Relaxed structures from a DFT study of these cases:
- an O vacancy with added H near the interface of monoclinic HfO2(001) on amorphous SiO2
- an O vacancy near the interface of monoclinic HfO2(001) on amorphous SiO2

They can include metastable forms and reference structures, such as a clean host or a free molecule. Learned potentials proposed many of the starting structures, and made any amorphous part.

A periodic cell (HHf50O177Si39, charge +3), relaxed in r2SCAN:
267
Lattice="11.4649 0 0 0.1224 11.5557 0 0 0 26.6217" pbc="T T T"
O 0.529 4.066 0.032
O 10.481 1.827 0.078
O 2.891 8.627 0.07
O 7.937 8.843 0.1
O 3.436 11.302 0.078
O 1.192 6.716 0.198
O 6.112 4.143 0.277
O 2.776 2.276 0.495
O 9.654 5.277 0.543
O 0.594 9.292 0.485
O 7.447 0.242 0.611
Hf 5.675 11.389 0.634
O 5.484 6.983 0.733
Hf 3.57 6.766 0.888
Hf 9.997 9.009 0.938
Hf 0.773 2.225 1.185
Hf 7.731 4.496 1.192
Hf 4.696 3.176 1.347
Hf 9.12 0.786 1.367
Hf 2.4 10.082 1.52
Hf 0.134 5.572 1.555
Hf 6.826 7.994 1.649
O 3.587 4.897 1.739
O 1.177 0.297 1.76
O 8.285 2.691 1.787
O 5.83 9.717 1.871
O 10.634 7.349 1.99
O 5.465 1.45 2.358
O 7.747 6.161 2.444
O 10.124 10.691 2.387
O 0.909 3.761 2.526
O 3.28 8.339 2.558
O 10.806 1.746 2.721
O 8.611 8.671 2.702
O 6.283 4.033 2.799
O 1.644 6.262 2.847
O 3.837 10.956 2.777
O 3.529 2.843 3.218
O 10.33 5.112 3.234
O 8.137 0.559 3.273
O 1.239 9.723 3.266
O 5.891 7.578 3.488
Hf 7.127 2.289 3.633
Hf 0.325 11.543 3.612
Hf 2.619 4.612 3.663
Hf 9.49 6.962 3.665
Hf 4.823 9.337 3.718
Hf 3.968 1.044 3.992
Hf 10.856 3.347 4.113
Hf 6.311 5.684 4.131
Hf 1.765 7.924 4.103
Hf 8.658 10.3 4.056
O 1.926 0.783 4.395
O 6.643 10.04 4.443
O 8.847 3.03 4.492
O 4.311 5.397 4.47
O 11.215 7.566 4.555
O 5.857 1.301 5.032
O 10.535 10.533 5.039
O 1.302 3.623 5.096
O 8.209 5.919 5.103
O 3.64 8.232 5.162
O 11.135 1.456 5.326
O 8.923 8.382 5.344
O 6.58 3.769 5.366
O 2.055 6.065 5.441
O 4.354 10.707 5.351
O 3.587 2.028 5.898
O 1.358 8.961 5.94
O 8.272 11.295 5.931
O 10.497 4.369 5.962
O 5.951 6.575 6.057
Hf 1.59 1.724 6.236
Hf 8.475 4.051 6.285
Hf 10.834 8.635 6.286
Hf 6.27 10.968 6.258
Hf 3.93 6.351 6.351
Hf 9.889 0.427 6.666
Hf 5.312 2.732 6.673
Hf 0.777 5.037 6.746
Hf 7.694 7.353 6.734
Hf 3.102 9.646 6.718
O 2.105 11.429 7.036
O 8.968 2.248 7.145
O 4.324 4.505 7.125
O 6.687 9.117 7.086
O 11.311 6.838 7.201
O 10.866 10.297 7.639
O 6.212 1.052 7.671
O 1.648 3.339 7.719
O 8.574 5.651 7.755
O 3.99 7.95 7.782
O 0.078 1.313 7.949
O 4.768 10.53 7.943
O 7 3.624 7.97
O 9.347 8.213 7.981
O 2.435 5.905 8.1
O 8.839 0.123 8.542
O 4.261 2.409 8.539
O 2.018 9.304 8.564
O 11.153 4.69 8.658
O 6.67 7.04 8.692
Hf 1.063 11.112 8.842
Hf 7.895 1.883 8.878
Hf 3.295 4.163 8.927
Hf 5.659 8.811 8.902
Hf 10.253 6.509 8.956
Hf 4.684 0.587 9.272
Hf 0.12 2.851 9.336
Hf 7.11 5.189 9.341
Hf 9.379 9.856 9.293
Hf 2.469 7.556 9.427
O 2.679 0.272 9.652
O 7.379 9.565 9.698
O 5.077 4.892 9.794
O 9.614 2.524 9.922
O 0.51 7.119 9.898
O 11.257 10.097 10.201
O 6.558 0.839 10.275
O 1.942 3.176 10.335
O 8.956 5.442 10.411
O 4.426 7.698 10.429
O 0.417 0.982 10.534
O 7.299 3.319 10.541
O 5.096 10.173 10.548
O 9.663 7.964 10.609
O 2.82 5.51 10.761
O 4.276 1.64 11.097
O 8.95 10.916 11.148
O 2.113 8.678 11.234
O 6.72 6.081 11.435
Hf 2.283 1.118 11.517
O 11.216 3.925 11.504
Hf 4.768 5.918 11.512
Hf 9.156 3.652 11.645
Hf 7.037 10.438 11.578
Hf 0.103 8.268 11.671
Hf 6.098 2.203 11.77
Hf 10.723 11.527 11.829
Hf 1.554 4.491 11.968
Hf 8.46 7.06 11.968
Hf 3.886 9.337 11.971
O 7.448 8.666 12.316
O 3.011 11.015 12.275
O 4.841 3.914 12.589
O 1.214 6.632 12.632
O 11.023 9.835 12.697
O 9.595 1.672 12.79
O 7.159 0.662 12.859
O 2.474 2.805 12.877
O 3.82 7.302 13.01
O 0.708 0.672 13.113
O 7.565 3.073 13.055
O 9.192 5.091 13.11
O 10.289 7.244 13.112
O 5.455 10.386 13.131
O 4.769 1.497 13.612
Si 8.203 1.687 13.647
Si 3.954 2.926 13.557
Si 2.426 6.799 13.709
O 2.487 5.163 13.916
Si 9.78 6.116 14.214
O 1.541 9.885 14.316
Si 5.168 11.5 14.278
Si 0.824 11.37 14.48
H 2.904 4.662 14.664
O 8.42 6.883 14.707
O 10.755 11.148 15.024
O 3.783 3.408 15.07
O 2.133 7.503 15.113
O 3.902 10.973 15.079
O 8.168 1.66 15.263
O 6.151 0.179 15.405
O 10.578 5.527 15.493
Si 1.507 8.907 15.621
O 1.551 0.5 15.698
O 8.901 9.292 15.766
O 11.423 8.783 16.036
Si 8.382 7.783 16.074
Si 10.323 9.994 16.097
Si 6.872 1.351 16.249
Si 2.902 11.172 16.329
O 5.949 2.7 16.37
Si 4.574 3.548 16.508
O 4.7 5.153 16.641
O 6.881 7.75 16.575
O 2.376 9.681 16.75
Si 10.497 5.924 17.132
O 9.322 7.039 17.168
O 3.502 0.378 17.531
O 0.46 6.556 17.505
O 10.321 10.665 17.537
O 3.527 2.998 17.582
O 7.196 0.8 17.721
O 4.627 7.704 17.653
O 6.377 9.918 17.834
Si 4.33 6.121 17.913
Si 6.115 8.337 17.873
O 10.216 4.755 18.241
O 2.8 5.936 18.308
Si 3.126 1.682 18.437
Si 7.059 11.085 18.74
O 1.557 1.609 18.759
Si 1.379 6.441 18.843
O 5.289 5.576 19.081
Si 10.115 10.709 19.141
O 6.676 7.786 19.29
O 8.504 10.711 19.381
O 1.485 7.861 19.568
O 10.736 0.474 19.675
O 4.058 1.72 19.729
Si 10.843 4.472 19.766
O 0.729 5.358 19.837
O 10.839 9.434 19.831
O 5.955 11.326 19.882
Si 0.468 1.514 19.972
O 11.209 2.94 20.03
Si 6.249 6.426 20.064
O 7.525 5.524 20.376
Si 0.815 9.013 20.466
O 1.868 10.253 20.474
Si 4.895 0.771 20.735
O 9.887 4.888 20.995
O 1.284 1.094 21.324
O 5.42 6.749 21.418
O 5.978 1.675 21.503
O 3.756 0.022 21.639
Si 8.419 5.028 21.626
Si 2.267 11.297 21.668
O 5.267 4.136 21.935
O 0.604 8.528 22
O 7.813 3.605 22.18
Si 6.32 2.98 22.372
Si 5.038 5.631 22.523
O 8.362 6.179 22.785
O 3.544 5.752 23.056
O 1.762 10.615 23.071
Si 0.779 9.33 23.397
O 6.005 5.778 23.814
O 6.075 2.465 23.899
O 10.801 9.79 23.943
Si 7.38 6.561 24.032
O 10.12 0.678 24.302
O 1.685 4.69 24.345
O 7.085 8.122 24.277
O 11.234 2.965 24.386
Si 3.21 5.142 24.524
O 8.287 10.37 24.469
O 3.532 1.395 24.565
O 1.346 8.363 24.567
O 10.668 5.467 24.75
Si 9.812 10.74 24.773
Si 4.807 2.403 24.875
O 4.115 3.852 24.927
Si 0.313 4.341 25.04
Si 11.081 1.593 25.174
Si 7.272 9.393 25.273
O 8.094 5.987 25.389
O 1.116 1.058 25.661
O 3.47 6.206 25.661
O 5.94 10.186 25.691
Si 9.664 6.183 25.784
Si 2.752 1.07 25.95
O 10.123 7.695 25.998
Si 1.391 8.195 26.165
O 5.208 1.8 26.354
O 9.971 10.754 26.4

A periodic cell (HHf50O177Si39, charge +3), relaxed in r2SCAN:
267
Lattice="11.4649 0 0 0.1224 11.5557 0 0 0 26.6217" pbc="T T T"
O 0.518 4.064 0.025
O 10.465 1.831 0.07
O 2.88 8.624 0.073
O 7.927 8.848 0.105
O 3.418 11.296 0.068
O 1.178 6.711 0.198
O 6.088 4.136 0.269
O 2.757 2.269 0.486
O 0.581 9.289 0.483
O 7.432 0.247 0.604
O 9.651 5.27 0.56
Hf 5.66 11.389 0.625
O 5.475 6.976 0.734
Hf 3.559 6.764 0.891
Hf 9.985 9.01 0.938
Hf 0.757 2.226 1.177
Hf 7.707 4.501 1.181
Hf 4.675 3.172 1.337
Hf 9.104 0.79 1.359
Hf 2.384 10.084 1.514
Hf 0.122 5.571 1.554
Hf 6.814 7.993 1.648
O 3.57 4.893 1.732
O 1.158 0.297 1.752
O 8.269 2.697 1.778
O 5.816 9.716 1.862
O 10.623 7.352 1.992
O 5.45 1.451 2.35
O 7.736 6.16 2.446
O 10.107 10.693 2.382
O 0.893 3.762 2.52
O 3.266 8.342 2.554
O 10.788 1.749 2.713
O 8.597 8.672 2.701
O 6.269 4.037 2.793
O 1.636 6.265 2.836
O 3.824 10.96 2.763
O 3.511 2.842 3.207
O 10.322 5.117 3.242
O 8.122 0.563 3.266
O 1.222 9.726 3.26
O 5.876 7.579 3.484
Hf 7.115 2.295 3.626
Hf 0.306 11.545 3.603
Hf 2.603 4.613 3.653
Hf 9.476 6.963 3.666
Hf 4.807 9.339 3.706
Hf 3.958 1.046 3.978
Hf 10.836 3.348 4.109
Hf 6.3 5.686 4.129
Hf 1.746 7.927 4.094
Hf 8.642 10.302 4.05
O 1.912 0.785 4.382
O 6.627 10.039 4.436
O 8.83 3.035 4.492
O 4.299 5.396 4.46
O 11.2 7.565 4.556
O 5.843 1.306 5.022
O 10.518 10.534 5.034
O 1.283 3.626 5.086
O 8.198 5.92 5.112
O 3.621 8.236 5.149
O 11.117 1.456 5.316
O 8.906 8.382 5.345
O 4.338 10.712 5.333
O 6.569 3.776 5.364
O 2.036 6.065 5.417
O 3.572 2.043 5.881
O 1.341 8.96 5.933
O 8.254 11.298 5.922
O 10.479 4.367 5.965
O 5.937 6.585 6.051
Hf 1.577 1.726 6.215
Hf 6.252 10.963 6.248
Hf 8.459 4.058 6.293
Hf 3.911 6.364 6.329
Hf 10.815 8.637 6.284
Hf 9.868 0.429 6.657
Hf 5.295 2.739 6.659
Hf 0.763 5.046 6.732
Hf 7.679 7.35 6.743
Hf 3.085 9.653 6.704
O 2.092 11.436 7.022
O 8.942 2.249 7.141
O 4.335 4.528 7.122
O 6.677 9.117 7.085
O 11.287 6.837 7.205
O 10.847 10.302 7.634
O 6.199 1.061 7.656
O 1.632 3.344 7.702
O 8.555 5.646 7.78
O 3.976 7.957 7.762
O 0.069 1.312 7.928
O 4.752 10.534 7.917
O 6.972 3.635 7.982
O 2.419 5.917 8.044
O 9.333 8.214 7.979
O 8.813 0.124 8.53
O 4.241 2.424 8.515
O 2.006 9.316 8.547
O 11.131 4.685 8.66
O 6.653 7.033 8.706
Hf 1.056 11.113 8.834
Hf 7.849 1.877 8.861
Hf 3.307 4.196 8.903
Hf 5.635 8.808 8.9
Hf 10.224 6.502 8.954
Hf 4.656 0.595 9.25
Hf 0.151 2.845 9.287
Hf 9.364 9.861 9.287
Hf 7.051 5.185 9.385
Hf 2.472 7.551 9.403
O 2.651 0.298 9.641
O 7.372 9.542 9.706
O 9.628 2.528 9.89
O 5.052 4.887 9.859
O 0.488 7.1 9.897
O 11.246 10.109 10.197
O 6.531 0.832 10.252
O 1.926 3.229 10.312
O 4.391 7.719 10.399
O 0.397 1.011 10.539
O 7.302 3.284 10.54
O 8.911 5.43 10.48
O 5.09 10.207 10.494
O 2.792 5.595 10.643
O 9.631 7.963 10.598
O 4.258 1.643 11.057
O 8.938 10.947 11.128
O 2.07 8.698 11.193
Hf 2.266 1.169 11.52
Hf 9.213 3.587 11.547
O 6.645 6.13 11.514
Hf 7.011 10.492 11.544
O 11.185 4.027 11.582
Hf 4.661 5.908 11.629
Hf 0.118 8.216 11.665
Hf 6.053 2.201 11.781
Hf 10.729 11.474 11.825
Hf 1.6 4.578 11.923
Hf 3.85 9.404 11.911
Hf 8.383 7.133 11.951
O 2.965 11.067 12.27
O 7.466 8.748 12.357
O 4.942 3.857 12.53
O 1.235 6.66 12.702
O 10.948 9.749 12.685
O 7.158 0.697 12.837
O 9.598 1.661 12.753
O 2.457 2.873 12.843
O 10.236 7.019 13.028
O 3.881 7.592 12.991
O 0.681 0.617 13.118
O 7.594 3.098 13.079
O 5.43 10.487 13.055
O 3.118 5.29 13.325
O 9.04 4.955 13.384
O 4.711 1.563 13.582
Si 8.22 1.678 13.632
Si 3.919 3.069 13.571
Si 2.589 6.801 13.633
H 8.285 4.417 13.743
Si 5.003 0.017 14.233
Si 9.774 6.137 14.318
O 1.554 9.788 14.266
Si 0.838 11.28 14.462
O 8.464 6.954 14.8
O 3.904 10.963 15.048
O 10.771 11.056 15.007
O 3.783 3.429 15.093
O 2.203 7.372 15.09
O 8.188 1.658 15.246
O 6.127 0.23 15.353
O 10.589 5.531 15.565
Si 1.558 8.79 15.568
O 1.539 0.402 15.694
O 8.93 9.3 15.933
O 11.46 8.684 15.981
Si 10.406 9.937 16.134
Si 6.867 1.369 16.224
Si 8.409 7.794 16.211
Si 2.911 11.102 16.311
O 5.98 2.731 16.36
Si 4.571 3.551 16.499
O 4.752 5.141 16.709
O 6.903 7.714 16.673
O 2.419 9.586 16.691
Si 10.535 5.911 17.218
O 9.356 7.02 17.272
O 3.48 0.309 17.53
O 3.559 2.947 17.584
O 0.505 6.532 17.566
O 10.537 10.629 17.558
O 7.202 0.792 17.684
O 4.623 7.692 17.704
O 6.356 9.924 17.826
Si 6.097 8.346 17.928
Si 4.362 6.099 17.967
O 10.252 4.732 18.308
Si 3.143 1.634 18.424
O 2.84 5.885 18.389
Si 7.095 11.079 18.708
O 1.575 1.593 18.772
Si 1.425 6.414 18.906
O 5.337 5.596 19.141
Si 10.189 10.691 19.139
O 8.566 10.681 19.277
O 6.662 7.845 19.363
O 1.535 7.845 19.606
O 10.765 0.462 19.717
O 4.084 1.649 19.711
Si 10.877 4.453 19.837
O 0.751 5.354 19.911
O 10.872 9.414 19.865
O 6.046 11.318 19.903
Si 0.508 1.498 20.001
O 11.253 2.924 20.092
Si 6.276 6.465 20.121
O 7.575 5.588 20.423
Si 0.852 8.998 20.491
O 1.905 10.237 20.493
Si 4.939 0.74 20.732
O 9.909 4.866 21.059
O 1.341 1.078 21.343
O 5.988 1.682 21.5
O 5.445 6.769 21.478
O 3.933 11.54 21.648
Si 8.436 5.034 21.671
Si 2.318 11.277 21.684
O 5.264 4.143 21.933
O 0.629 8.517 22.023
O 7.806 3.612 22.193
Si 6.312 2.985 22.373
Si 5.037 5.628 22.547
O 8.371 6.162 22.853
O 3.538 5.753 23.062
O 1.802 10.601 23.088
Si 0.8 9.33 23.41
O 5.996 5.743 23.849
O 6.053 2.469 23.898
O 10.824 9.805 23.949
Si 7.361 6.54 24.077
O 10.094 0.682 24.299
O 1.657 4.717 24.337
O 7.06 8.102 24.302
O 11.229 2.962 24.377
Si 3.188 5.144 24.526
O 8.291 10.341 24.457
O 3.512 1.387 24.555
O 1.346 8.35 24.575
O 10.631 5.454 24.755
Si 9.809 10.736 24.769
Si 4.782 2.4 24.868
O 4.077 3.843 24.928
Si 0.294 4.342 25.035
Si 11.064 1.592 25.166
Si 7.264 9.387 25.274
O 8.064 5.976 25.447
O 1.096 1.049 25.653
O 3.458 6.203 25.665
O 5.936 10.191 25.682
Si 9.647 6.175 25.802
Si 2.732 1.063 25.94
O 10.105 7.689 26
Si 1.381 8.189 26.17
O 5.186 1.795 26.346
O 9.959 10.755 26.397

A periodic cell (HHf50O177Si39, charge +3), relaxed in r2SCAN:
267
Lattice="11.4649 0 0 0.1224 11.5557 0 0 0 26.6217" pbc="T T T"
O 0.525 4.065 0.037
O 10.482 1.826 0.075
O 2.896 8.629 0.075
O 7.939 8.833 0.086
O 3.442 11.303 0.075
O 1.205 6.709 0.211
O 6.119 4.138 0.279
O 2.78 2.278 0.5
O 9.651 5.282 0.536
O 0.599 9.29 0.495
O 7.455 0.245 0.599
Hf 5.685 11.386 0.617
O 5.49 6.975 0.743
Hf 3.574 6.766 0.893
Hf 9.999 9.012 0.936
Hf 0.774 2.23 1.188
Hf 7.735 4.501 1.195
Hf 9.123 0.793 1.365
Hf 4.702 3.176 1.351
Hf 2.407 10.089 1.522
Hf 0.133 5.573 1.559
Hf 6.831 7.999 1.645
O 3.588 4.895 1.735
O 1.181 0.303 1.757
O 8.294 2.7 1.79
O 5.83 9.722 1.858
O 10.639 7.353 1.988
O 5.471 1.455 2.36
O 7.753 6.17 2.442
O 10.128 10.701 2.382
O 0.914 3.767 2.533
O 3.288 8.346 2.556
O 10.809 1.757 2.719
O 8.616 8.683 2.693
O 6.292 4.041 2.802
O 1.649 6.269 2.842
O 3.84 10.967 2.777
O 3.544 2.857 3.232
O 10.327 5.117 3.232
O 8.141 0.573 3.264
O 1.244 9.735 3.264
O 5.909 7.597 3.493
Hf 0.209 0 3.611
Hf 7.134 2.3 3.637
Hf 2.626 4.624 3.663
Hf 9.494 6.974 3.664
Hf 4.834 9.351 3.713
Hf 3.974 1.052 3.996
Hf 10.862 3.357 4.119
Hf 6.32 5.697 4.128
Hf 1.771 7.935 4.096
Hf 8.668 10.315 4.052
O 1.93 0.808 4.392
O 6.651 10.069 4.43
O 8.854 3.031 4.512
O 4.317 5.428 4.451
O 11.22 7.572 4.557
O 5.861 1.325 5.033
O 10.543 10.553 5.033
O 1.312 3.638 5.107
O 8.217 5.94 5.101
O 3.645 8.249 5.148
O 11.139 1.479 5.32
O 8.933 8.41 5.334
O 4.362 10.723 5.34
O 6.589 3.789 5.373
O 2.057 6.081 5.432
O 3.599 2.022 5.925
O 1.366 8.978 5.926
O 8.28 11.338 5.917
O 10.507 4.401 5.959
O 5.956 6.585 6.055
Hf 1.594 1.749 6.235
Hf 6.278 11.001 6.25
Hf 8.484 4.071 6.295
Hf 3.935 6.372 6.337
Hf 10.843 8.661 6.278
Hf 9.888 0.469 6.668
Hf 5.321 2.759 6.682
Hf 0.786 5.064 6.748
Hf 7.692 7.388 6.722
Hf 3.112 9.661 6.702
O 2.103 11.44 7.01
O 4.296 4.512 7.087
O 6.695 9.153 7.061
O 9.009 2.302 7.199
O 11.333 6.869 7.219
O 10.865 10.329 7.622
O 6.238 1.081 7.672
O 1.657 3.371 7.745
O 8.587 5.686 7.748
O 3.995 7.975 7.753
O 0.096 1.353 7.931
O 4.781 10.564 7.927
O 7.012 3.655 7.976
O 9.358 8.241 7.971
O 2.43 5.938 8.084
O 8.839 0.154 8.529
O 2.004 9.31 8.545
O 4.31 2.462 8.59
O 11.137 4.709 8.665
O 6.71 7.111 8.66
Hf 1.077 11.127 8.803
Hf 7.882 1.914 8.916
Hf 3.328 4.215 8.93
Hf 5.658 8.854 8.891
Hf 10.246 6.538 8.954
Hf 4.722 0.613 9.282
Hf 0.175 2.894 9.341
Hf 7.124 5.257 9.326
Hf 9.366 9.883 9.275
Hf 2.485 7.567 9.41
O 2.713 0.241 9.627
O 5.09 5.047 9.666
O 7.37 9.616 9.691
O 0.492 7.148 9.948
O 9.675 2.369 10.08
O 11.23 10.197 10.194
O 6.547 0.947 10.28
O 0.498 1.054 10.44
O 2.025 3.168 10.366
O 8.993 5.464 10.405
O 4.381 7.808 10.366
O 7.331 3.394 10.543
O 5.11 10.243 10.539
O 9.674 8.015 10.608
O 2.809 5.552 10.737
O 8.9 11.02 11.093
O 4.272 1.564 11.163
O 2.074 8.697 11.225
O 6.748 6.224 11.366
Hf 2.332 1.048 11.493
O 11.278 3.938 11.514
Hf 4.784 5.89 11.51
Hf 10.467 0.321 11.574
Hf 6.996 10.557 11.556
Hf 9.159 3.728 11.658
Hf 0.132 8.259 11.651
Hf 5.962 2.456 11.819
Hf 3.901 9.305 11.93
Hf 1.662 4.41 12.002
Hf 8.45 7.16 11.982
O 4.898 4.088 12.268
O 7.547 8.804 12.32
O 2.97 10.949 12.309
O 10.836 10.017 12.647
O 1.243 6.622 12.691
O 9.51 1.729 12.829
O 7.006 0.784 12.887
O 0.554 0.513 12.984
O 3.851 7.351 12.979
O 2.277 2.573 13.051
O 7.538 3.192 13.082
O 9.265 5.166 13.098
O 10.339 7.349 13.129
O 5.476 10.263 13.106
Si 8.09 1.767 13.656
Si 2.503 6.771 13.719
O 4.42 1.175 13.848
O 2.688 5.134 13.819
Si 0.291 10.728 13.792
O 1.438 9.61 14.085
Si 9.846 6.184 14.208
Si 5.165 11.26 14.337
Si 3.064 1.949 14.355
H 3.198 4.524 14.434
O 8.472 6.933 14.702
O 3.596 3.259 15.142
O 10.834 10.996 15.091
O 2.237 7.468 15.16
O 4.044 10.472 15.195
O 2.256 0.897 15.31
O 8.082 1.683 15.271
O 6.172 0.052 15.414
O 10.621 5.556 15.484
Si 1.454 8.839 15.541
O 8.887 9.271 15.933
O 11.378 8.61 15.956
Si 8.374 7.739 16.121
Si 10.362 9.882 16.189
Si 3.001 11.182 16.199
Si 6.809 1.28 16.25
O 5.822 2.58 16.371
Si 4.464 3.453 16.53
O 4.609 5.059 16.607
O 6.855 7.684 16.563
O 2.027 9.94 16.585
Si 10.513 5.885 17.136
O 9.293 6.952 17.201
O 3.545 0.28 17.5
O 0.456 6.542 17.543
O 4.588 7.637 17.619
O 10.487 10.57 17.606
O 7.162 0.742 17.725
O 3.476 2.917 17.671
O 6.332 9.861 17.829
Si 4.303 6.047 17.884
Si 6.074 8.28 17.851
O 10.258 4.683 18.215
O 2.792 5.872 18.35
Si 3.124 1.545 18.454
Si 7.053 11.011 18.73
O 1.552 1.405 18.75
Si 1.379 6.404 18.876
O 5.312 5.503 19.011
Si 10.14 10.636 19.189
O 6.645 7.732 19.264
O 8.519 10.618 19.317
O 1.51 7.828 19.589
O 4.053 1.574 19.742
O 10.707 0.417 19.759
Si 10.86 4.405 19.751
O 0.711 5.336 19.872
O 10.838 9.369 19.912
O 6 11.236 19.925
Si 0.483 1.428 19.988
O 11.286 2.884 19.988
Si 6.238 6.36 20.023
O 7.522 5.477 20.353
Si 0.834 8.96 20.508
O 1.88 10.207 20.506
Si 4.919 0.675 20.764
O 9.872 4.783 20.966
O 1.319 1.05 21.341
O 5.387 6.683 21.362
O 5.979 1.626 21.507
Si 8.414 4.979 21.604
Si 2.291 11.248 21.699
O 3.908 11.494 21.686
O 5.249 4.087 21.933
O 0.639 8.469 22.038
O 7.798 3.569 22.172
Si 6.309 2.938 22.369
Si 5.031 5.592 22.501
O 8.376 6.147 22.749
O 3.547 5.734 23.056
O 1.772 10.58 23.1
Si 0.787 9.298 23.42
O 6.021 5.767 23.772
O 6.074 2.437 23.9
O 10.805 9.772 23.94
Si 7.396 6.549 23.997
O 7.103 8.111 24.249
O 10.135 0.668 24.295
O 11.236 2.963 24.388
O 1.698 4.679 24.359
Si 3.22 5.139 24.531
O 8.296 10.363 24.457
O 3.529 1.399 24.567
O 1.346 8.335 24.589
O 10.683 5.47 24.748
Si 9.821 10.731 24.767
Si 4.808 2.398 24.879
O 4.133 3.853 24.933
Si 0.319 4.338 25.043
Si 11.086 1.589 25.173
Si 7.28 9.379 25.255
O 8.107 5.981 25.356
O 1.12 1.058 25.664
O 3.482 6.211 25.66
O 5.95 10.177 25.675
Si 9.67 6.184 25.775
Si 2.754 1.073 25.955
O 10.132 7.694 25.997
Si 1.396 8.189 26.184
O 5.21 1.797 26.356
O 9.977 10.749 26.393
